DFT results

CH$_{3}$CH(CH$_{3}$)OH* → CH$_{3}$CH(CH$_{2}$)OH* + H* on Rh(111) with 2.5 Me-amd per nm², 1.57 nm² cell, Me-amd: N,N'-dimethylacetamidinate | harmonic transition-state theory on RPBE//rev-vdW-DF2 (remark: any barrier to entering the layer is left out; may be too fast, as any rise to the separated fragments isn't counted) | log10 of the reactive sticking coefficient at 300 °C, neglecting site blocking by the layer: -17.9
*CH$_{3}$CH$_{2}$I → *CH$_{2}$CH$_{2}$I + *H on Ru(0001) predosed with oxygen to 9.8 atoms nm⁻², supercell area of 1.02 nm² | harmonic transition-state theory on r²SCAN+rVV10//rev-vdW-DF2 (remark: the same calculation in rev-vdW-DF2 missed its lab check on clean surfaces' barriers; the barrier may be too high, as the path starts above the reactants' lowest state; any barrier to entering the layer is left out) | log10 of the reactive sticking coefficient at 300 °C, neglecting site blocking by the layer: -1.6